With GGA-PBEsol, we obtain for K2LiRhF6 (space group Fm-3m) (remark: doubtful) a hole conductivity effective mass (directional harmonic mean) of 4.883 mₑ.
With r²SCAN, we obtain for the (100) surface of Ca2AlF8 (space group C2/m) (d_slab = 4.4 Å) an E_vac − EF of 7.09 eV.
Calculations on Mn4FeNi5 (space group P2/m) with r²SCAN (remark: doubtful: the cells may be in different spin or electronic states, so their differences needn't come from the stated change) yield a near-Fermi-level density of states (DOS, window half-width ≈ 0.4 eV) of 1.034 states/eV per atom and a near-EF spin polarization of -12.10 %.
Calculations on a Sc atom occupying an Y lattice site in YZnIn2 (space group P4/mmm) (sublattice concentration 1/8) with GGA-PBEsol yield a near-Fermi-level density of states (DOS, window half-width ≈ 0.4 eV) of 0.366 states/eV per atom.
Calculations on Ti2Ag (space group I4/mmm) with HSE yield a near-Fermi-level density of states (DOS, window half-width ≈ 0.4 eV) of 0.451 states/eV per atom.
Calculations on a neutral Pd vacancy defect (site 2 of 2) in TiPd3 (space group I4/mmm) (supercell of 32 atoms) with HSE yield a near-Fermi-level density of states (DOS, window half-width ≈ 0.4 eV) of 0.372 states/eV per atom.
With vdW-DF2, we obtain for a neutral W vacancy defect in WFePd6 (space group P4/mmm) (supercell of 32 atoms) a near-Fermi-level density of states (DOS, window half-width ≈ 0.4 eV) of 0.881 states/eV per atom, a near-EF spin polarization of -39.25 %, a M_tot per cell of 16.97 μB and a maximum local spin moment of 3.211 μB.
With AM05, we obtain for MgAgPdAl2 (space group P-1) (remark: doubtful: it includes the strain energy of another functional's geometry) a ΔH_mix relative to MgAg2Al2 (C2/m) and MgPd2Al2 (C2/m) of -17.31 meV atom⁻¹.
Calculations on Au2As2SeS (space group Pc) with SevenNet-l3i5 (machine-learned potential) (remark: doubtful: it includes the strain energy of another functional's geometry) yield a formation enthalpy of -0.03 eV atom⁻¹.
Calculations on a neutral Ag-on-Sn antisite defect in Ag2SnSb (space group P2_1/m) (relative to the pure elements, supercell of 32 atoms) with GGA-PBEsol yield a formation enthalpy of 0.44 eV.
With r²SCAN, we obtain for SrCaSSe (space group R3m) an a-axis length of 4.231 Å and a lattice parameter c of 20.77 Å.
Calculations on Ag2Zn2Sn (space group P4/mbm) with GGA-PBEsol yield a near-Fermi-level density of states (DOS, window half-width ≈ 0.2 eV) of 0.315 states/eV per atom.
With r²SCAN+SOC, we obtain for Sr3Ag8Sn (space group Cm) a near-Fermi-level density of states (DOS, window half-width ≈ 0.4 eV) of 0.390 states/eV per atom.
With SOGGA, we obtain for the (100) surface of BaMn2Ge2 (space group I4/mmm) (d_slab = 4.0 Å) an E_vac − EF of 3.17 eV.
Calculations on NaLa2FeO6 (space group R-3) with r²SCAN yield a calculated largest energy gap near the Fermi level of 1.391 eV and a calculated E_LUMO − E_HOMO of 1.391 eV.
With rVV10, we obtain for a neutral vanadium vacancy defect (site 2 of 3) in WV3SeTe7 (space group R3m) (supercell of 36 atoms) a maximum local spin moment of 1.031 μB.